First-principles data

Within r2SCAN, polar orthorhombic (Pca21) ZrO2 with Mo on 12.5% of the cation sites and compensating vacancies on 6.25% of the cation sites (stress-free, one quasi-random Zr26Mo4O64 cell, single domain, axis 1 the long one and 3 along the polarization as counted from fluorite) (remark: not checked against measurements; uncertain, as one strain is very soft; functionals disagree widely) is found to have a piezoelectric tensor component d33 of -0.8 pm/V.

Within LDA, polar orthorhombic (space group No. 29) Hf0.5Zr0.5O2 co-substituted with La (3.12% of cation sites) and Y (3.12% of cation sites) plus compensating O-site vacancies (1.56% of O sites) (stress-free, one quasi-random Hf15Zr15LaYO63 cell, single domain, axis 1 the long one and 3 along the polarization as counted from fluorite) (remark: not checked against measurements) is found to have a piezoelectric tensor component d33 of -3.5 pm/V, a piezoelectric tensor component d31 of -0.3 pm/V, a piezoelectric tensor component d32 of -3.1 pm/V, a piezoelectric tensor component d15 of -1.5 pm/V, a piezoelectric tensor component d24 of 8.1 pm/V and a thin-film piezoelectric coefficient d33,f along c, substrate-clamped of -4.64 pm/V.